First-principles data

## corundum-type gallium oxide, gallium-site magnesium, defect charge of +1
r2SCAN meta-GGA results
on-site force constant of Mg (softest direction): 9.9 eV/Å²
on-site force constant of Mg (intermediate direction): 13.2 eV/Å²
on-site force constant of Mg (stiffest direction): 23.2 eV/Å²

## zinc-blende GeSi, silicon-site magnesium, ordered structure, neutral charge state, 2 unpaired electrons
DFT (PBEsol) results
remark: rough, as its electronic state depends on the k-points
on-site force constant of Mg (softest direction): 5.6 eV/Å²
on-site force constant of Mg (intermediate direction): 5.6 eV/Å²
on-site force constant of Mg (stiffest direction): 7.6 eV/Å²